## Hf3S3Se2Te (P3m1, No. 156), +0.75% biaxial strain in the (0001) plane
rev-vdW-DF2 results
volume: 24.6 Å³ per atom

## Ta3WMo2 (P4/mmm, No. 123)
HSE06 results
volume: 16.6 Å³ per atom

## Nb4Ta3TiSi4 (C2/m, No. 12)
GGA-PBEsol results
bulk modulus: 191 GPa

## 1T-HfSe2 (P-3m1, No. 164)
HSE06+D3 results
lattice constant a: 3.737 Å
lattice constant c: 6.334 Å
density: 7.293 g/cm³
mean distance to the nearest neighbour: 2.660 Å
shortest distance from Se to its first shell of neighbours: 2.660 Å
longest distance from Se to its first shell of neighbours: 2.660 Å
experiment: a = 3.741 Å (CdI2 type), density = 7.46 g/cm³

## Fe3Co4Ga (P4/mmm, No. 123)
HSE06 results
energy of formation: -0.40 eV per atom

## Ca2PbCl6 (C2/m, No. 12), on the lattice of Ca2PbBr6
r²SCAN+rVV10 results
mean distance to the nearest neighbour: 2.798 Å
mean distance from the Cl site to its 3 nearest neighbours: 2.837 Å

## LaY2O4I (P4/mmm, No. 123)
GGA-PBEsol results
remark: without LO-TO splitting
top optical phonon: 521 cm⁻¹

## In2MnZnF6 (Fm-3m), -2% biaxial strain in the (110) plane
HSE06 results
calculated band gap: 3.63 eV